With r2SCAN meta-GGA, we obtain for AlGe2 in I41/amd a bulk modulus K of 63 GPa.

Calculations on Hf₅BN₃ in #8 with r2SCAN meta-GGA yield a bulk modulus K of 212 GPa.